Task: estimate the PET-OMAD-S (machine-learned potential) result for tetragonal LiIn2AsTe2 (space group I-4m2, No. 119).
Answer: shear modulus (Hill average) 15.43 GPa, Young's modulus (Hill average) 40.17 GPa, elastic constant C11 64.12 GPa, elastic constant C12 15.13 GPa, elastic constant C13 25.72 GPa and elastic constant C33 44.29 GPa

Task: estimate the PBEsol result for rhombohedral CsFeF6 (space group R-3m, No. 166).
Answer: shear modulus (Hill average) 5.24 GPa, Young's modulus (Hill average) 13.88 GPa, elastic constant C11 22.85 GPa, elastic constant C12 9.63 GPa, elastic constant C13 5.88 GPa and elastic constant C33 30.35 GPa